DFT results

1. hydroxylated m-ZrO2(-111) slab with 4.5 bridge-bonded OH per nm² of surface, surface Zr atom (bonded to 6 O, and to O of the adsorbate; 1.5 Å below the adsorbate-free surface's top heavy atom) beside intact adsorbed tBuCOOH, coverage 0.75 per nm²: PBEsol ΔSCF on r²SCAN+rVV10 geometries (remark: its lab check passed, but had no case like this; its calibration, in a metal, may not carry over; at best metastable, as a reacted form is lower; less sure for a transition metal in a compound) Zr 3d5/2 core ionization energy (relative to the vacuum level of the surface with no adsorbate, calibrated using one experimental peak) 185.69 eV